Computed values

With DFT (LDA), we obtain for 1T-CrS2 a total magnetic moment per atom of 0.68 μB per atom.

Calculations on Bi2CoNiO6 (space group P4mm) with BLYP yield a total magnetic moment per atom of 0.13 μB per atom.

With PBE+U, we obtain for LaCo3B4O12 (space group C2) a total magnetic moment per atom of 0.20 μB per atom.

With DFT (LDA), we obtain for CrPbO4 (space group Cmmm) (-1% biaxial strain in the (001) plane) a total magnetic moment per atom of 0.33 μB per atom.